Simulation summary

a free-standing (112) film of 6 cation layers cut from anatase (I41/amd) TiO2, with 1 × (O replaced by NH) on each face per 29 Å² cell by LDA on r2SCAN+rVV10 geometries (remark: not checked against measurements; these methods wrongly put other TiO2 phases below rutile) -> energy relative to the bulk rutile (P42/mnm) phase and free NH3 and H2O at 0 K 462.1 meV per cation, energy of the crystal that it was cut from relative to the bulk rutile (P42/mnm) phase -35.8 meV per cation